Computed values

PBEsol predicts that Au/Pt(111) (single adatom, 1.5% biaxial tensile strain) has a distance to the nearest Pt atom (at its lowest site) of 2.64 Å, a height above the clean surface's outermost atom (at its lowest site) of 1.99 Å, a Bader charge (at its lowest site) of 0.00 e, a magnitude of its Hirshfeld spin moment (at its lowest site) of 0.00 μB and an energy in the hcp hollow less that in the fcc hollow of 0.148 eV.